Simulation summary

At the r2SCAN+rVV10 level, LiSr2InI6 [R3] shows a cell volume per atom of 41.8 Å^3/atom. At the r2SCAN level, K2NaZnB5O10 [C2/c] shows a cell volume per atom of 12.9 Å^3/atom. At the r2SCAN level, CuAu3Al [Cmcm] shows a cell volume per atom of 15.6 Å^3/atom. According to r2SCAN, MgPdSn2 [Cmcm] has a cell volume per atom of 21.6 Å^3/atom.